Formula; Space group; System; Method; Calculated smallest direct gap [eV]
ordered Hf0.5Zr0.5SnS4(100) slab; I-4m2; 4.2-Å-thick slab; HSE06; 2.421
Zn6S5Se; C2; (100) surface, 5.7 Å film; HSE12; 3.695